Computed values

silica(101) [P4_12_12]/RbPrSe2(0001) [R-3m] interface | r2SCAN+rVV10 | work of separation W_sep: 0.678 J/m² | minimum interfacial distance: 2.82 Å | interface dipole barrier: 4.43 eV
Sc5Si3(0001) [P6_3/mcm]/rhenium(0001) [P6_3/mmc] interface | r2SCAN+rVV10 | work of separation W_sep: 3.98 J/m² | minimum interfacial distance: 2.47 Å | contact potential difference Φ(Sc5Si3) − Φ(Re): -0.835 eV
nickel(100) [Fm-3m]/bismuth oxyfluoride (001) [P4/nmm] interface | r2SCAN+rVV10 (remark: this method failed a lab check: work of separation) | work of separation W_sep: 0.965 J/m²
potassium fluoride (100) [Fm-3m]/hafnium triselenide (001) [P2_1/m] interface | r2SCAN+rVV10 | work of separation W_sep: 0.227 J/m² | minimum interfacial distance: 3.26 Å | interface dipole barrier: -0.470 eV
P4/nmm WO3(001) on I4/mmm Ba4Sb2O(001) | r2SCAN+rVV10 | work of separation W_sep: 0.985 J/m² | minimum interfacial distance: 2.70 Å | interface dipole barrier: 2.54 eV
Sr2Nb5O9(001) [P4/mmm]/disilicon dinitride oxide (010) [Cmc2_1] interface | r2SCAN+rVV10 (remark: this method failed a lab check: work of separation) | work of separation W_sep: 2.18 J/m²
titanium digermanide (010) [Fddd]/LiGa(111) [Fd-3m] interface | r2SCAN+rVV10 | work of separation W_sep: 1.27 J/m² | minimum interfacial distance: 2.57 Å | contact potential difference Φ(TiGe2) − Φ(LiGa): 1.49 eV
Ba3As14(010) [P2_1/c]/copper indium diselenide (110) [I-42d] interface | r2SCAN+rVV10 | work of separation W_sep: 0.437 J/m² | minimum interfacial distance: 2.42 Å | interface dipole barrier: -0.810 eV